Simulation summary

PBE+D3(BJ) run on MnBiInTe4 (R3m), sheet, 1 layer finished: electronic DOS in a window of about ±0.2 eV centered on the Fermi energy = 0.262 states/eV per atom, spin polarization around the Fermi energy = 28.50 %, largest atomic spin magnetic moment = 4.118 μ_B
PBE run on MgCdTeS (Cm) finished: mean S–neighbor distance (4 nearest neighbors) = 2.545 Å, mean Te–neighbor distance (4 nearest neighbors) = 2.825 Å